Pd2AlPb [P2_1/c] by r2SCAN meta-GGA → average nearest-neighbor distance at the 8-coordinate Pb site 2.976 Å